First-principles data

With PBEsol, we obtain for C54 TiSi2 (Fddd) (-3.6% biaxial strain in the (001) plane) a density of states within about 0.2 eV of the Fermi level of 0.364 states/eV per atom, an energy relative to the unstrained cell of 44.55 meV/atom and a mean in-plane stress, positive in tension of -15.77 GPa.

Calculations on Nb3ZrC4 (I4/mmm) with PBEsol yield a density of states within about 0.2 eV of the Fermi level of 0.336 states/eV per atom, a shear modulus (Hill average) of 207.2 GPa, a Young's modulus (Hill average) of 505.0 GPa, an elastic constant C11 of 660.5 GPa, an elastic constant C12 of 116.8 GPa and an elastic constant C13 of 118.3 GPa.

With optB86b-vdW, we obtain for Al2MnY (Cmcm) a density of states within about 0.2 eV of the Fermi level of 0.703 states/eV per atom, a spin polarisation near the Fermi level of -16.48 % and a largest spin moment on one atom of 2.956 μB.

Calculations on cubic perovskite BaNbO3 (Pm-3m) with r2SCAN yield a density of states within about 0.2 eV of the Fermi level of 0.250 states/eV per atom, a shear modulus (Hill average) of 97.42 GPa, a Young's modulus (Hill average) of 248.7 GPa, an elastic constant C11 of 341.1 GPa, an elastic constant C12 of 107.4 GPa and an elastic constant C44 of 86.26 GPa.